Calculated properties

* Pd$_7$GeP$_2$ in I4/mmm: DFT (r2SCAN) average Bader volume of Pd 15.8 Å³, average Bader volume of Ge 14.5 Å³, average Bader volume of P 12.7 Å³
* Ni2PdCu in P4/mmm: DFT (r2SCAN) on-site magnetic moment m_Ni 0.75 μB, on-site magnetic moment m_Pd 0.20 μB
* BaPd3Rh4O12 in Im-3: DFT (r2SCAN) G-modulus 83.9 GPa, E-modulus 224 GPa, Poisson's ratio 0.34, ρ 8.02 g/cm^3, bulk modulus 226 GPa, universal anisotropy 0.01
* PtCoHf$_4$ in I422: DFT (r2SCAN) D(E$_F$) 0.75 per eV per atom
* CdGe$_5$Br$_{12}$ in C2/m: r2SCAN+rVV10 minimum cadmium–bromine bond distance d$_{min}$ 2.78 Å, minimum germanium–bromine bond distance d$_{min}$ 2.81 Å
* U2Al3C4 in P63/mmc: DFT (r2SCAN) U-site μ$_{spin}$ magnitude (incl. SOC) 1.37 μB
* NiIr5 in Cmmm: DFT (r2SCAN) mean atomic volume 13.7 Å3/atom
* Pa$_6$P$_2$Te$_3$S in C2/m: r2SCAN+rVV10 ε″ (interband, 0.5 eV) 70, ε″ (interband, 0.75 eV) 39, ε″ (interband, 1 eV) 20, ε″ (interband, 1.25 eV) 16, ε″ (interband, 1.5 eV) 14, ε″ (interband, 2 eV) 9.3
* AlCo$_4$Mn$_3$ in I4/mmm: DFT (r2SCAN) ε″ (interband, 3 eV) 27, ε″ (interband, 5 eV) 6.9
* FeGe2O4 in P4122: hybrid DFT (HSE06) largest magnitude of the magnetisation integrated over one Fe-centred atomic sphere 3.43 μB
* BaTlBr$_3$ in Cmcm: r2SCAN+rVV10 average Bader volume of Tl 33.1 Å³, average Bader volume of Ba 27.9 Å³, average Bader volume of Br 42.6 Å³
* Mo$_2$AmCsO$_8$ in Pccm: r2SCAN shifted to the HSE06 gap index of refraction along a at a wavelength of 589 nm 1.97, b-axis refractive index at 589 nm 1.93, refractive index for 589 nm light polarised parallel to the c-axis 1.93